With GGA-PBEsol, we obtain for H_i⁰ in hafnium niobium nitride Hf5NbN6 (P-6m2) (supercell size: 48 atoms) an electronic DOS in a window of about ±0.4 eV centered on the Fermi energy of 0.245 states/eV per atom.
Calculations on a nanosheet of VHfS2Se2 (Cm) (2-layer stack) with r²SCAN+D3(BJ) yield an average nearest-neighbor distance of 2.468 angstrom, a vertical distance between the top and bottom atoms of 9.075 angstrom and an average interlayer spacing of 6.009 angstrom.
With r²SCAN+D3(BJ), we obtain for a neutral Mo vacancy (site 4 of 4) in Mo4SSe5Te2 (P3m1) (36-atom cell) an average outward movement of the atoms coordinating the defect site of 0.010 angstrom and a displacement d_max of the most displaced host atom of 0.228 angstrom.
With r²SCAN+SOC, we obtain for Al4BaSeS6 (Pm) (two dopants in close proximity) (remark: doubtful: it includes the strain energy of another functional's geometry) a pairwise interaction energy ΔE_int (positive = repulsive) of 0.006 eV.
Calculations on C_N in antiperovskite PtFe3N (12.5% C-doped) with HSE yield a net spin magnetic moment per cell of 74.61 Bohr magnetons and a maximum spin magnetic moment on a single atom of 3.038 Bohr magnetons.
Calculations on Re_W in intermetallic TiNbWAl5 (P4/mmm) (site fraction 1/4) with HSE yield a substitution energy E_sub of 0.1 eV.
With r²SCAN, we obtain for a (10-10)-oriented intermetallic Ti5Ni7 surface (P-3m1) (8.2 Å thick film) an E_surf of 2.3 J/m².
Calculations on a nanosheet of hafnium(IV) telluride (HfTe2) (R-3m) (1-layer-thick film) with HSE06+D3(BJ) yield an ionization potential of 4.9 eV.